YNiB4 (#139), V_Ni^{0} defect, 24-site supercell | DFT-PBEsol | near-Fermi-level density of states (DOS, window half-width ≈ 0.4 eV): 0.278 states/eV per atom
CoAlSi (P21/m), neutral Si-on-Co antisite, 36-atom cell, from the pure elements | DFT-r2SCAN | formation energy E_f: 2.20 eV
Zr3TaSe7Te (#8) | rev-vdW-DF2 | near-Fermi-level density of states (DOS, window half-width ≈ 0.4 eV): 0.342 states/eV per atom
Mn2AuN (R-3m) | DFT-r2SCAN | near-Fermi-level density of states (DOS, window half-width ≈ 0.2 eV): 0.528 states/eV per atom | mean Fermi velocity ⟨v_F⟩: 3.106 10⁵ m/s | spin polarization near the Fermi level: -10.44 % | largest local spin magnetic moment μ_spin: 2.857 μ_B
Ti4AuGaC2 (#187), V_Ti^{0} defect (site 2 of 2), 32-site supercell | r2SCAN+SOC (remark: doubtful: the average over energy may be far from the value at the Fermi level itself, and can even change the other way) | near-Fermi-level density of states (DOS, window half-width ≈ 0.4 eV): 0.545 states/eV per atom
HgGeS, (11-20) thin film, ca. 9 Å thick | DFT-PBEsol | calculated VBM–CBM gap: 0.51 eV
Sc6TeO12 (#148), (10-11) surface plane, film 11.8 angstroms in thickness | r2SCAN+D3(BJ)-ATM | surface energy γ: 1.74 J/m²
triiron aluminide (#225) | DFT-r2SCAN | near-Fermi-level density of states (DOS, window half-width ≈ 0.4 eV): 0.760 states/eV per atom | spin polarization near the Fermi level: -54.98 % | largest local spin magnetic moment μ_spin: 2.652 μ_B [experiment: ordered moment 1.46 μB (D03, for Fe, Fe1 site)]
AlB2-type BaGa2 (P6/mmm), neutral Ba vacancy, 24-atom cell | DFT-HSE06 | near-Fermi-level density of states (DOS, window half-width ≈ 0.4 eV): 0.485 states/eV per atom
Pd8InAl2 (#12) | DFT-HSE06 (remark: doubtful: it includes the strain energy of another functional's geometry) | formation energy from the elements: -0.78 eV per atom
InMnF3 (#12), (100) surface plane, film 10.8 angstroms in thickness | DFT-r2SCAN (remark: not the ground state) | surface energy γ: 0.24 J/m²
TiRhCoZn (#216), (110) surface plane, film 4.2 angstroms in thickness | OFR2 | work function: 4.47 eV
La4RuSn (#15), Ca_La defect (next to 8 La, 2 Ru and 2 Sn), 1 of 16 replaced | DFT-HSE06 (remark: doubtful: it includes the strain energy of another functional's geometry) | substitution energy: 0.17 eV
Nb3Ru (#225), H_i^{0} defect, 32-atom simulation cell, with respect to the elemental phases | AM05 (remark: doubtful: it includes the strain energy of another functional's geometry) | formation energy E_f: -0.09 eV
SrPb2Te3 (#164), V_Te^{0} defect (next to 3 Pb and 3 Sr), 24-atom simulation cell, with respect to the elemental phases | MACE-MPA-0 (machine-learned potential) | formation energy E_f: 2.54 eV
AgAs2 (#14), (001) surface plane, film 15.4 angstroms in thickness | sX-LDA | calculated direct band gap: 0.620 eV
HfPt2S3Se3 (P3m1), neutral S vacancy (site 1 of 3), 36-atom cell | HSE12 | calculated widest gap in the density of states around E_F: 0.409 eV | calculated highest occupied to lowest unoccupied eigenvalue gap: 0.409 eV
CsPS3 (Immm) | DFT-r2SCAN | shear modulus (VRH average): 5.07 GPa | Young's modulus E in the Hill approximation: 12.88 GPa | ν_H: 0.271 | polycrystalline longitudinal sound velocity: 2.424 km/s | S-wave velocity of the polycrystalline material: 1.359 km/s | Debye temperature Θ_D from the average sound velocity: 142.6 K
CdHgS2 (#26), (010) surface plane, film 14.3 angstroms in thickness | r2SCAN+rVV10 | surface energy γ: 0.35 J/m²
TiNbV (#129), (110) surface plane, film 6.7 angstroms in thickness | DFT-PBEsol | near-Fermi-level density of states (DOS, window half-width ≈ 0.2 eV): 1.660 states/eV per atom
tetragonal potassium tetrahydridoborate, (100) surface plane, film 11.6 angstroms in thickness | DFT-r2SCAN | calculated VBM–CBM gap: 6.13 eV
InGa5BAs7 (#160), Sn_In defect, 1 of 4 replaced | N12 | calculated highest occupied to lowest unoccupied eigenvalue gap: 0.000 eV
LaPtAs (#187), (11-20) surface plane, film 4.3 angstroms in thickness | DFT-r2SCAN | surface energy γ: 1.20 J/m²
Ru3Ga (P63/mmc) | DFT (LDA) | formation energy from the elements: 0.07 eV per atom